Simulation summary

When trigonal uranium vanadium oxide UV2O6 [P-31m] is calculated with DFT-PBEsol (remark: doubtful), the electronic DOS in a window of about ±0.4 eV centered on the Fermi energy is 0.746 states/eV per atom and the spin polarization near the Fermi level is 86.16 %.